Calculated properties

Calculations on the (101̄0) face of NiCu₂Zn₃ (space group P3̄m1, no. 164) (7.1 Å film) with BEEF-vdW (remark: doubtful: it includes the strain energy of another functional's geometry) yield a surface energy of 1.32 J/m².
With r2SCAN+SOC, we obtain for MgScPt (space group P-62m) a calculated band gap of 0.00 eV.
With DFT-LDA, we obtain for a Pb-for-Al substitution (Pb_{Al}) (next to 3 As and 1 P) in Ga₅Al₃P₆As₂ (space group Cm, no. 8) (1 in 6) (remark: doubtful: it includes the strain energy of another functional's geometry) a substitution energy of 2.30 eV.
Calculations on the (101̄0) face of Y₃Ni₂CuAl₃ (space group P6̄2m, no. 189) (12.1 Å film) with DFT (PBEsol) yield a surface energy of 1.67 J/m².
With DFT (PBEsol), we obtain for a neutral Sc-on-Zn antisite (Sc_{Zn}) (site 1 of 2) in Sc₄Zn₃Al (space group R3̄m, no. 166) (32-atom cell) a density of states within about 0.4 eV of the Fermi level of 0.943 states/eV per atom.
Calculations on the (112̄0) face of TiTaW (space group P3m1, no. 156) (11.3 Å film) with HSE12s yield a calculated band gap of 0.00 eV.
Calculations on a Se-for-Te substitution (Se_{Te}) in Pt₂Bi₃Te (space group P3̄, no. 147) (1 in 6) with AM05 yield a density of states within about 0.4 eV of the Fermi level of 0.457 states/eV per atom.
With DFT-LDA, we obtain for the (110) surface of Zr6C5 (space group C2/m) (9.5 Å film) a density of states within about 0.2 eV of the Fermi level of 0.388 states/eV per atom.
Calculations on a Zn-for-Al substitution (Zn_{Al}) in Mg₂Al₂Se₅ (space group P3̄m1, no. 164) (1 in 8) with HSE06+D3(BJ) (remark: doubtful) yield a net spin moment of the cell of 0.000 μB and a largest spin moment on one atom of 0.000 μB.
Calculations on the (100) face of GaAl₂N₃ (space group C2/m, no. 12) (12.3 Å film) with HSE06 hybrid DFT yield a surface energy of 1.22 J/m².
With SevenNet-0 (machine-learned potential), we obtain for Hf2TiN2 (space group C2/m) a formation energy of -1.52 eV per atom.
Calculations on TaMn₂Fe₂Cd (space group C2, no. 5) with r2SCAN meta-GGA yield a magnetic moment of 1.16 μB per atom.
Calculations on the (101̄0) face of LaCuGa (space group P6̄2m, no. 189) (6.1 Å film) with HSE06 hybrid DFT (remark: doubtful: it includes the strain energy of another functional's geometry) yield a surface energy of 1.07 J/m².
Calculations on TiNb2Mo (space group Fm-3m) with HISS yield a density of states within about 0.2 eV of the Fermi level of 1.257 states/eV per atom and a mean Fermi velocity of 5.023 10⁵ m/s.
With DFT (PBEsol), we obtain for NaLiScSbS₄ (space group P2/m, no. 10) an electron effective mass of 0.75 electron masses.
With HSE06 hybrid DFT, we obtain for a Ru-for-Co substitution (Ru_{Co}) in La₆IrCo (space group R3̄, no. 148) (1 in 4) a substitution energy of -1.41 eV.